DFT results

According to ωB97X-D3(BJ), gaseous Hf(NH2)3⁺ (singlet, cation of: triamidohafnium) has a Hf-N distance (center to ligand) of 1.987 Å and a N-Hf-N angle of 116 degrees.
At the ωB97X-D3(BJ) level, the gas-phase reaction HfCl4 + Si(NH2)(OSiH3)3 → Hf(NHSi(OSiH3)3)Cl3 + HCl (second reactant: a molecular model of an amino group on oxide; surface modeled: silicon oxynitride) (remark: the new group bends back onto the metal, which a surface may not allow) shows a Hf-N distance (new bond in the first product) of 2.05 Å, a Hf-N Mayer bond order (new bond in the first product) of 1.00 and a Hirshfeld charge on the Hf in the first product of 0.65 e.
At the PBE0-D3(BJ) level, gaseous Hf(NMe2) shows a Hf-N distance (centre to ligand) of 1.968 Å, an intrinsic atomic orbital charge on the central Hf of 0.22 e and a Bader charge on the central Hf of 0.55 e.
According to ωB97X-D3(BJ), gaseous Hf(NMe2)(OH) (name: (dimethylamido)(hydroxo)hafnium) has a Hf-N distance of 2.004 Å, a Hf-O distance of 1.913 Å and a N-Hf-O angle of 133 degrees.
According to ωB97X-D3(BJ), the gas-phase reaction Hf(N(CH3)2)4 + Si(NH2)4 → Hf(NHSi(NH2)3)(N(CH3)2)3 + HN(CH3)2 (second reactant: a molecular model of an amino group; surface modeled: silicon nitride) (remark: the new group bends back onto the metal, which a surface may not allow) has a Hf-N distance (new bond in the first product) of 2.11 Å, a Hf-N Mayer bond order (new bond in the first product) of 0.91 and a Hirshfeld charge on the Hf in the first product of 0.68 e.
At the ωB97X-D3(BJ) level, gaseous Hf(NMe2)3⁺ (singlet, cation of: tris(dimethylamido)hafnium) shows a Hf-N distance (center to ligand) of 1.980 Å and a N-Hf-N angle of 112 degrees.
According to ωB97X-D3(BJ), the gas-phase reaction Hf(N(CH3)2)4 + Si(OH)(NH2)3 → Hf(OSi(NH2)3)(N(CH3)2)3 + HN(CH3)2 (second reactant: a molecular model of a silanol on nitride; surface modeled: silicon nitride) has a Hf-N distance (reacting bond in the first reactant) of 2.05 Å, a Hf-N Mayer bond order (reacting bond in the first reactant) of 1.04, a Hirshfeld charge on the Hf in the first reactant of 0.70 e, a H-O distance (reacting bond in the second reactant) of 0.96 Å and a H-O Mayer bond order (reacting bond in the second reactant) of 0.94.
According to ωB97X-D3(BJ), gaseous Hf(NMe2)3(OH) (name: tris(dimethylamido)(hydroxo)hafnium) has a Hf-N distance (center to ligand) of 2.040 Å, a Hf-O distance of 1.957 Å, a N-Hf-N angle of 107 degrees and a N-Hf-O angle of 112 degrees.
According to B3LYP-D4/C-PCM, the intermediate in the aqueous cleavage of the Hf-N bond of Hf(NH2)3-NHHf(NH2)3 (a cluster model of a nitrogen-rich nitride of Hf) by HF with H3O⁺ (3 further explicit waters, etchant at 1 mol/L, its parts already together, a path on which the metal first binds the new group; at this point: with the bond whole and a new group other than water on the metal) has a Hf-N distance (bond to the leaving group) of 2.282 Å.
At the ωB97X-D3(BJ) level, the gas-phase reaction Hf(MeCp)2(CH3)2 + cyclo[NHSiH2NHSiH2] → Hf(cyclo[NSiH2NHSiH2])(MeCp)(CH3)2 + MeCpH (second reactant: a molecular model of a silazane ring of two Si; surface modeled: silicon nitride; MeCpH: 1-methylcyclopentadiene) shows a Hf-N distance (new bond in the first product) of 2.03 Å, a Hf-N Mayer bond order (new bond in the first product) of 0.96, a Hirshfeld charge on the Hf in the first product of 0.67 e, a H-C distance (new bond in the second product) of 1.11 Å and a H-C Mayer bond order (new bond in the second product) of 0.92.
According to ωB97X-D3(BJ), gaseous Hf(NCO)3⁺ (singlet, cation of: tris(isocyanato)hafnium) has a Hf-N distance (center to ligand) of 1.960 Å and a N-Hf-N angle of 112 degrees.
At the B3LYP-D4/C-PCM level, the third transition state in the aqueous cleavage of the Hf-N bond of Hf(NH2)3-NHHf(NH2)3 (a cluster model of a nitrogen-rich nitride of Hf) by HF2⁻ (3 further explicit waters, etchant at 1 mol/L, a path on which the metal first binds the new group; at this point: H transfer) shows a Hf-N distance (bond to the leaving group) of 2.445 Å and a magnitude of the imaginary frequency of 852 cm-1.
According to B3LYP-D4/C-PCM, the third transition state in the aqueous cleavage of the Hf-N bond of Hf(NH2)3-NHHf(NH2)3 (a cluster model of a nitrogen-rich nitride of Hf) by H3PO4 (3 further explicit waters, etchant at 1 mol/L, a path on which the metal first binds the new group; at this point: Hf-O forms) has a Hf-N distance (bond to the leaving group) of 2.226 Å, a magnitude of the imaginary frequency of 104 cm-1, a Hf-O distance (forming bond) of 3.191 Å and an angle between the forming bond and the bond to the leaving group of 71 degrees.
According to ωB97X-D3(BJ), gaseous Hf(NCO)4⁻ (doublet, anion of: tetrakis(isocyanato)hafnium) has a Hf-N distance (center to ligand) of 2.116 Å, a smallest N-Hf-N angle of 96 degrees and a largest N-Hf-N angle of 143 degrees.
According to ωB97X-D3(BJ), the gas-phase reaction Hf(N(CH3)2)3Cp + Si(NH2)4 → Hf(NHSi(NH2)3)(N(CH3)2)2Cp + HN(CH3)2 (second reactant: a molecular model of an amino group; surface modeled: silicon nitride) has a Hf-N distance (reacting bond in the first reactant) of 2.05 Å, a Hf-N Mayer bond order (reacting bond in the first reactant) of 1.04, a Hirshfeld charge on the Hf in the first reactant of 0.63 e, a H-N distance (reacting bond in the second reactant) of 1.01 Å and a H-N Mayer bond order (reacting bond in the second reactant) of 0.95.
According to ωB97X-D3(BJ), the reactant complex of the gas-phase reaction Hf(N(CH3)2)3Cp + SiH3NHSiH3 → Hf(N(SiH3)2)(N(CH3)2)2Cp + HN(CH3)2 (singlet; second reactant: a molecular model of an imide bridge; surface modeled: silicon nitride) has a Hf-N distance (bond that the reaction breaks) of 2.08 Å, a Hf-N Mayer bond order (bond that the reaction breaks) of 0.88, a H-N distance (bond that the reaction breaks) of 1.02 Å, a H-N Mayer bond order (bond that the reaction breaks) of 0.82, a Hf-N distance (bond that the reaction forms) of 3.89 Å and a Hf-N Mayer bond order (bond that the reaction forms) of 0.04.